First-principles data

Crystal & Functional & Energy of formation relative to the atom in the silicon crystal [eV] & Migration barrier Em [eV] \\
\hline
Si⁰–Si²⁺–O pathway for silicon migration (entry 4, Si–Si distance of 2.37 Å and Si–O–Si angle of 126°) in model A of the interface between (001) silicon and SiO2 at +1.0% strain & PET-MAD (a learned potential) & 4.17 & 0.1 \\